{"formula": "TaNb7AlGaGe2", "sg": "P1", "xc": "PET-MAD-S 1.6 (machine-learned potential)", "Voigt–Reuss–Hill shear modulus [GPa]": 101.0, "modulus of elasticity (Hill average) [GPa]": 251.2, "highest Gamma-point phonon wavenumber of the calculated cell [cm^-1]": 406.3, "Ta8AlGaGe2–Nb8AlGaGe2 mixing energy (P422 endmembers as reference) [meV atom⁻¹]": -0.065, "Hill-averaged Poisson ratio": 0.243, "longitudinal wave speed cL in a polycrystal [km s⁻¹]": 5.842}
{"formula": "In3P2As", "sg": "C222, orthorhombic", "xc": "PBEsol", "Voigt–Reuss–Hill shear modulus [GPa]": 30.27, "modulus of elasticity (Hill average) [GPa]": 78.27, "Hill-averaged Poisson ratio": 0.293, "empirically predicted hardness HV [GPa]": 4.571, "longitudinal wave speed cL in a polycrystal [km s⁻¹]": 4.514}
{"formula": "Bi3AgO6", "sg": "P2/m, monoclinic", "xc": "MACE-MPA-0 (machine-learned potential)", "Voigt–Reuss–Hill shear modulus [GPa]": 23.86, "modulus of elasticity (Hill average) [GPa]": 65.14, "Hill-averaged Poisson ratio": 0.365, "longitudinal wave speed cL in a polycrystal [km s⁻¹]": 3.607, "polycrystalline transverse sound velocity [km s⁻¹]": 1.663, "elastic Debye temperature θD [K]": 221.4}
{"formula": "Rh2MoW", "sg": "P4/mmm, tetragonal", "xc": "PET-OMAD-S (machine-learned potential)", "Voigt–Reuss–Hill shear modulus [GPa]": 141.4, "modulus of elasticity (Hill average) [GPa]": 360.2, "elastic modulus C11 [GPa]": 537.2, "elastic modulus C12 [GPa]": 83.94, "elastic modulus C13 [GPa]": 170.5, "elastic modulus C33 [GPa]": 462.6}
{"formula": "Al6N2P3As", "sg": "P3m1", "xc": "MACE-MPA-0 (machine-learned potential)", "Voigt–Reuss–Hill shear modulus [GPa]": 38.66, "modulus of elasticity (Hill average) [GPa]": 102.8, "elastic modulus C11 [GPa]": 138.0, "elastic modulus C12 [GPa]": 71.07, "elastic modulus C13 [GPa]": 73.05, "elastic modulus C33 [GPa]": 212.0}
{"formula": "LiIr2Y2", "sg": "Immm, orthorhombic", "xc": "PET-OMat-S (machine-learned potential)", "Voigt–Reuss–Hill shear modulus [GPa]": 32.44, "modulus of elasticity (Hill average) [GPa]": 86.87, "Hill-averaged Poisson ratio": 0.339, "longitudinal wave speed cL in a polycrystal [km s⁻¹]": 3.748, "polycrystalline transverse sound velocity [km s⁻¹]": 1.849, "elastic Debye temperature θD [K]": 228.0}
{"formula": "Mn3Si", "sg": "Pm-3n, cubic", "xc": "PET-OMat-S (machine-learned potential)", "Voigt–Reuss–Hill shear modulus [GPa]": 122.0, "modulus of elasticity (Hill average) [GPa]": 303.8, "elastic modulus C11 [GPa]": 374.3, "elastic modulus C12 [GPa]": 111.1, "elastic modulus C44 [GPa]": 115.9, "Hill-averaged Poisson ratio": 0.245}
{"formula": "Rh3InBa2O8", "sg": "R3m, rhombohedral", "xc": "PBEsol", "Voigt–Reuss–Hill shear modulus [GPa]": 22.75, "modulus of elasticity (Hill average) [GPa]": 64.25, "elastic modulus C11 [GPa]": 206.5, "elastic modulus C12 [GPa]": 101.0, "elastic modulus C13 [GPa]": 74.42, "elastic modulus C33 [GPa]": 188.2}